DFT results

| Formula | Space group | Case | Theory | Remark | Result |
|---|---|---|---|---|---|
| MoO₂I adsorbed on the Mo(110) surface precovered with 6.2 × 10^14 O atoms/cm² | - | surface cell area 1.12 nm² | optB88-vdW//rev-vdW-DF2 | the same calculation in rev-vdW-DF2 missed its lab check on clean surfaces; the layer rearranges into a higher form than its reference, and a lower one may exist; a bond is so stretched that an adsorbate may be little more than its pieces; an adsorbed state may be short-lived | change in E_ads with respect to the pristine surface (positive = less strongly bound) 1.66 eV |
| OH-terminated amorphous SiO₂ (4.1 OH nm⁻²) | - | band of the bend of OH bonded to Si (mixed with the Si-O stretch of OH bonded to Si; motion of the slab's own bonds; the 4th highest in wavenumber of 4 such; one mode per cell) at the reacting site before the step O-H* + Hf(NEtMe)4 → O-Hf(NEtMe)3* + HNEtMe, cell area 1.5 nm² | r2SCAN+rVV10 | not checked against measurements; one small patch, and a learned potential made the glass; less sure, as it couples to atoms that were held | surface-normal component of the infrared intensity per cell 14 km/mol |
| HfO2 | Pca21 | Al on Hf's site next to F on O's site, in its lowest form at each charge | DD-r2SCAN | not checked against measurements | lowest principal value of the force dipole tensor at defect charge q = -2, Fermi level at the top of the valence band (positive when it dilates the crystal) -10.4 eV; intermediate principal component of the defect elastic dipole in charge state -2, Fermi energy at the valence-band maximum, positive for a defect that expands the host -3.9 eV; largest principal value of the elastic dipole tensor in charge state -2 with the Fermi level at the VBM (positive for lattice expansion) 4.3 eV |
| hexagonal AsPd₂ | - | r²SCAN geometry | PBEsol | - | ρ₀λ product along a (constant mean free path approximation) 14.0 ×10⁻¹⁶ Ω m²; (ρ₀λ)_c, constant mean free path 14.9 ×10⁻¹⁶ Ω m²; resistivity-mean free path product ρλ in the constant-λ approximation (from the orientationally averaged conductivity) 14.3 ×10⁻¹⁶ Ω m² |
| dissociation of gaseous SO₂⁺ into SO and O⁺ | - | - | ωB97M-V//ωB97X-D3(BJ) | not checked against measurements | E_diss at 0 K 6.94 eV |
| hexagonal La2O3 | P-3m1 | Ge on La's site next to a vacancy of O, in its lowest form at each charge | HSE06 | not checked against measurements | ε(+1/-1) − E_VBM at ΔV/V = -1.5% (hydrostatic) 4.131 eV; ε(+1/-1) − E_VBM at ΔV/V = +1.5% (hydrostatic) 4.077 eV; ε(+1/-1) − E_VBM at -2% biaxial (001) strain 4.300 eV; ε(+1/-1) − E_VBM at +2% biaxial (001) strain 3.819 eV; ε(+1/-1) − E_VBM for the lowest-energy orientation under [100] uniaxial stress at -1% strain 4.093 eV; ε(+1/-1) − E_VBM for the lowest-energy orientation under [100] uniaxial stress at +1% strain 4.066 eV |
| GaInO₄Zn | P2/m | H-Li pair (Hᵢ–Li_Zn), Ga and Zn ordered in rows, charge 0, C1 symmetry, local vibrational mode: the 2nd highest of 3, a bend or wag of H across its bond to O | PBEsol at r2SCAN's lattice | - | harmonic vibrational wavenumber 1234 cm-1 |
| bare Ir(111) surface | - | intact adsorbed AlMe2(OiPr), areal coverage of 0.98 per square nanometer | r2SCAN on r2SCAN+rVV10 geometries | partly dissociated, with a bond stretched by over 18% | post-adsorption work function φ 4.54 eV |
| amorphous indium gallium zinc oxide with an atomic ratio of In:Ga:Zn = 1:4:1 | - | In atom (neighbours O at 2.09, 2.09, 2.14, 2.25 and 2.41 Å; nearest metal Ga at 3.13 Å; 4.89 Å from the defect) at an O vacancy (charge +1; the missing O was bonded to 3 Ga; nearest metals Ga at 1.8 Å, Ga at 2.0 Å, Ga at 2.2 Å, Zn at 2.9 Å and Ga at 2.9 Å) | HSE06 on r2SCAN geometries | a learned potential made the glass; it may ionize in a larger cell; this form is never the stable one in HSE06 | integrated s spin density within the atom's PAW sphere 0.003 electrons; p component of the local spin magnetization in the PAW sphere 0.000 electrons; d contribution to the atomic spin moment inside the PAW sphere 0.000 electrons |
| amorphous indium gallium zinc oxide with an atomic ratio of In:Ga:Zn = 1:1:2 | - | Ga atom (bonded to 4 O; 3.30 Å from the defect) at interstitial H (charge -1; as a hydroxyl; nearest metals Zn at 2.5 Å, In at 2.6 Å, Zn at 2.6 Å, Zn at 2.9 Å and Zn at 3.0 Å) | LAK on r2SCAN geometries | such values missed their lab check; a learned potential made the glass; it may ionize in a larger cell; metals trap two of the electrons, and in HSE06 such forms are almost never as stable as charge +1; includes a lasting rearrangement of the glass | quadrupole interaction constant C_Q of the ⁷¹Ga nucleus 8.7 MHz |
| Ru | P6₃/mmc | free-standing (0001) slab, 1.49 nm thick,, number of atomic layers N = 7 | r2SCAN | not checked against measurements | excess energy with respect to bulk at 0 K 0.319 eV per atom; (E − E_bulk)/A at 0 K (A the nominal surface area) 2.82 J m-2 |
| amorphous In-Ga oxide (In:Ga = 1:5) | - | Ga atom (neighbours O at 1.90, 1.92, 1.97 and 2.01 Å; nearest metal Ga at 2.90 Å; 1.92 Å from the defect) with the most spin in its sphere at an O vacancy (charge +1; the missing O was bonded to 3 Ga; nearest metals Ga at 1.7 Å, Ga at 1.9 Å, Ga at 2.2 Å, Ga at 3.4 Å and Ga at 3.5 Å) | r2SCAN | a learned potential made the glass; this form is never the stable one in HSE06 | integrated s spin density within the atom's PAW sphere 0.066 electrons; p component of the local spin magnetization in the PAW sphere 0.077 electrons; d contribution to the atomic spin moment inside the PAW sphere 0.012 electrons |